DFT results

Task: estimate the r²SCAN result for interstitial B at the (103)[010] symmetric tilt grain boundary in C11b MoSi2 (most stable interstitial site, one solute atom per 0.99 nm²) (remark: not checked against measurements).
Answer: energy change on segregation from an interstitial site in bulk MoSi2 (negative if energetically favourable) -0.52 eV